- bilayer of BiTeBr (Te-Bi-Br from the bottom) on BiTeBr (Br-Bi-Te from the bottom) sliding from AcB CaB to AcB AbC stacking, sites lettered from the bottom, anions in capitals: r2SCAN+rVV10 (remark: not checked against measurements) interlayer sliding barrier per unit area 1.411 meV/Å^2, maximum interfacial shear stress between the sliding layers 292 MPa, 2D elastic stiffness constant C11 of the monolayer 32.3 N/m, 2D elastic stiffness constant C12 of the monolayer 8.6 N/m